DFT (r2SCAN) predicts that Ga3InS6 (R3) has a hole conductivity effective mass (directional harmonic mean) of 0.619 m₀. DFT (LDA) gives orthorhombic CsPS₃ (Immm) a ΔEf of -0.8 eV atom⁻¹. BEEF-vdW gives tetragonal Al₂RhRu (P4/mmm) a bulk modulus B0 of 196 GPa. r2SCAN+rVV10 predicts that cubic Sc₃MgO (Pm3̄m) has a ΔEf of -1.4 eV atom⁻¹. SOGGA predicts that Cu3AsS4 (P-43m) has a lowest ω_opt(Γ) (< 0 if imaginary) of 81.22 cm-1. DFT (LDA) predicts that orthorhombic AlIn₂BSb₄ (Amm2) has a V/N of 28 A^3/atom. SCAN gives orthorhombic SnCuAuZr (Pmmm) an electronic density of states near the Fermi level (within about 0.2 eV) of 0.413 states/eV per atom and a Fermi-surface average of vF of 5.717 10⁵ m/s. hybrid DFT (HSE06) predicts that orthorhombic CuPSe (Pmn2₁) (remark: doubtful: it includes the strain energy of another functional's geometry) has a ΔEf of 0.1 eV atom⁻¹.